DFT results

At the r2SCAN on PBEsol geometries level, randomly located hydrogen interstitial defects (H_i) in TiSi<sub>2</sub> (space group Fddd) (defect-to-lattice-site ratio 6.2:100) shows a N(E<sub>F</sub>) of 0.26 states/(eV atom).
At the PBEsol level, randomly distributed substitutional Mo on Si sites in MoSi<sub>2</sub> (space group I4/mmm) (12.2 defects per 100 lattice sites, i.e. 18% of the Si sublattice) (remark: run without spin, though such a defect may be magnetic; a cell changed shape, which a film might not allow) shows a N(E<sub>F</sub>) of 0.36 states/(eV atom).